- Ga_Sn in free-standing puckered monolayer SnS: dielectric-dependent range-separated hybrid r2SCAN (remark: one charge is never the lowest in HSE06 (negative U); such values missed their lab check) trap level E<sub>t</sub> − E<sub>v</sub> (+1/0) 1.62 eV, trap depth E<sub>c</sub> − E<sub>t</sub> (+1/0) 1.46 eV, CTL (+1/0) w.r.t. vacuum -4.05 eV, trap level E<sub>t</sub> − E<sub>v</sub> (0/−1) 1.72 eV, trap depth E<sub>c</sub> − E<sub>t</sub> (0/−1) 1.37 eV, CTL (0/-1) w.r.t. vacuum -3.96 eV
- GaN, Co<sub>i</sub>, in its lowest form at each charge: r²SCAN (remark: not checked against measurements) trap level E<sub>t</sub> − E<sub>v</sub> (+2/+1) 0.47 eV, pressure dependence of the (+2/+1) level above E<sub>V</sub>, d(E<sub>T</sub> − E<sub>V</sub>)/dP -12 meV/GPa, pressure dependence of the (+2/+1) level depth below E<sub>C</sub>, d(E<sub>C</sub> − E<sub>T</sub>)/dP 47 meV/GPa
- α-Ga2O3 [R-3c], Ag on Ga's site: HSE06 (remark: less sure for a partly filled d or f shell; the host's gap may be too narrow) trap level E<sub>t</sub> − E<sub>v</sub> (+2/+1) 0.88 eV, trap depth E<sub>c</sub> − E<sub>t</sub> (+2/+1) 3.76 eV, trap level E<sub>t</sub> − E<sub>v</sub> (+1/0) 1.24 eV, trap depth E<sub>c</sub> − E<sub>t</sub> (+1/0) 3.40 eV, trap level E<sub>t</sub> − E<sub>v</sub> (0/−1) 2.40 eV, trap depth E<sub>c</sub> − E<sub>t</sub> (0/−1) 2.23 eV
- intralayer W_i in freestanding 1L-WSe<sub>2</sub> (2H, biaxial strain ε = +2%): HSE06 (remark: the same atoms are lower as another defect; such values missed their lab check) trap level E<sub>t</sub> − E<sub>v</sub> (+1/0) 0.53 eV, trap depth E<sub>c</sub> − E<sub>t</sub> (+1/0) 1.26 eV, CTL (+1/0) w.r.t. vacuum -5.03 eV
- HfO2 [Pca21], vacancy of Hf, net spin 0 μB at charge -2 and 1 μB at charge -3, in a metastable form at charge -3: HSE06 (remark: one charge is never the lowest (negative U)) trap level E<sub>t</sub> − E<sub>v</sub> (−2/−3) 2.19 eV, trap depth E<sub>c</sub> − E<sub>t</sub> (−2/−3) 3.90 eV
- beta-Si<sub>3</sub>N<sub>4</sub>, (O<sub>i</sub>–H<sub>i</sub>) defect complex, net spin 0 μB at charge +1 and 1 μB at charge 0: HISS (remark: one charge is never the lowest (negative U); this method missed its lab check) trap level E<sub>t</sub> − E<sub>v</sub> (+1/0) 1.77 eV, trap depth E<sub>c</sub> − E<sub>t</sub> (+1/0) 4.86 eV
- InGaZnO4 [P2/m], Se on O's site, with its cations ordered, on the O site with 1 Ga + 3 In neighbours at a mean 2.15 Å, net spin 1 μB at charge +3 and 0 μB at charge +2, in a metastable form at charge +2: HISS (remark: it has rearranged away from the named sites; one charge is never the lowest (negative U); an unsure charge correction; this method missed its lab check) trap level E<sub>t</sub> − E<sub>v</sub> (+3/+2) 1.07 eV, trap depth E<sub>c</sub> − E<sub>t</sub> (+3/+2) 2.98 eV
- alpha-Al<sub>2</sub>O<sub>3</sub> [R-3c], Ni<sub>i</sub>, in its lowest form at each charge: r²SCAN (remark: not checked against measurements) trap level E<sub>t</sub> − E<sub>v</sub> (+1/0) 5.00 eV, pressure dependence of the (+1/0) level above E<sub>V</sub>, d(E<sub>T</sub> − E<sub>V</sub>)/dP 12 meV/GPa, pressure dependence of the (+1/0) level depth below E<sub>C</sub>, d(E<sub>C</sub> − E<sub>T</sub>)/dP 38 meV/GPa
- 4H-SiC [P6<sub>3</sub>mc], Cu<sub>C</sub>, on the 2a site with 4 Si neighbours at a mean 1.89 Å: HSE06 (remark: less sure for a partly filled d or f shell; a charge may not be stable; the host's gap may be too narrow; this method missed its lab check) trap level E<sub>t</sub> − E<sub>v</sub> (+3/+2) 1.29 eV, trap depth E<sub>c</sub> − E<sub>t</sub> (+3/+2) 1.85 eV, trap level E<sub>t</sub> − E<sub>v</sub> (+2/+1) 1.30 eV, trap depth E<sub>c</sub> − E<sub>t</sub> (+2/+1) 1.84 eV, trap level E<sub>t</sub> − E<sub>v</sub> (−1/−2) 3.04 eV, trap depth E<sub>c</sub> − E<sub>t</sub> (−1/−2) 0.10 eV
- 3R-MoS<sub>2</sub> [R3m], Cu<sub>Mo</sub>: DD-RSH-CAM (remark: less sure for a partly filled d or f shell; this method missed its lab check) trap level E<sub>t</sub> − E<sub>v</sub> (0/−1) 0.25 eV, trap depth E<sub>c</sub> − E<sub>t</sub> (0/−1) 1.13 eV, trap level E<sub>t</sub> − E<sub>v</sub> (−1/−2) 0.84 eV, trap depth E<sub>c</sub> − E<sub>t</sub> (−1/−2) 0.54 eV
- monoclinic ZrO2 [P21/c], Li on Zr's site: r2SCAN with HSE06 band edges (remark: a charge may not be stable; the host's gap may be too narrow; the carriers probably lie mostly on the host's atoms) trap level E<sub>t</sub> − E<sub>v</sub> (+1/0) 1.38 eV, trap depth E<sub>c</sub> − E<sub>t</sub> (+1/0) 3.83 eV, trap level E<sub>t</sub> − E<sub>v</sub> (0/−1) 1.47 eV, trap depth E<sub>c</sub> − E<sub>t</sub> (0/−1) 3.73 eV
- interstitial vanadium inside the layer in free-standing monolayer 2H-MoTe2: rev-vdW-DF2 (remark: such values missed their lab check) trap level E<sub>t</sub> − E<sub>v</sub> (+1/0) 0.58 eV, trap depth E<sub>c</sub> − E<sub>t</sub> (+1/0) 0.53 eV, CTL (+1/0) w.r.t. vacuum -4.50 eV
- HfZrO4 [Pc], Mn on Hf's site, net spin 2 μB at charge +1 and 3 μB at charge 0: HISS (remark: the spin is unsure; may be a broken-symmetry spin state; this method missed its lab check) trap level E<sub>t</sub> − E<sub>v</sub> (+1/0) 1.43 eV, trap depth E<sub>c</sub> − E<sub>t</sub> (+1/0) 5.07 eV
- AlN, Fe<sub>Al</sub>: DD-RSH-CAM (remark: less sure for a partly filled d or f shell; this method missed its lab check) trap level E<sub>t</sub> − E<sub>v</sub> (+1/0) 0.58 eV, trap depth E<sub>c</sub> − E<sub>t</sub> (+1/0) 5.81 eV, trap level E<sub>t</sub> − E<sub>v</sub> (0/−1) 4.20 eV, trap depth E<sub>c</sub> − E<sub>t</sub> (0/−1) 2.20 eV; vs experimental value: AlN (P63mc): defect level above the valence band = 3 eV (polycrystal, for Fe, acceptor, (-/0) transition, Al site, PL excitation spectroscopy), defect level above the valence band = 3 eV (for Fe, acceptor, (-/0), Al site, photoluminescence excitation spectroscopy)
- zinc-blende AlAs [F-43m], interstitial O: HSE06 (remark: a lower state may be missing; this method missed its lab check) trap level E<sub>t</sub> − E<sub>v</sub> (0/−2) 1.10 eV, trap depth E<sub>c</sub> − E<sub>t</sub> (0/−2) 0.99 eV
- Zr adatom on a freestanding 2H-WS<sub>2</sub> monolayer: rev-vdW-DF2 (remark: the same atoms are lower as another defect; such values missed their lab check) trap level E<sub>t</sub> − E<sub>v</sub> (+1/0) 1.00 eV, trap depth E<sub>c</sub> − E<sub>t</sub> (+1/0) 0.86 eV, CTL (+1/0) w.r.t. vacuum -4.93 eV, trap level E<sub>t</sub> − E<sub>v</sub> (0/−1) 2.06 eV, trap depth E<sub>c</sub> − E<sub>t</sub> (0/−1) -0.19 eV, CTL (0/-1) w.r.t. vacuum -3.87 eV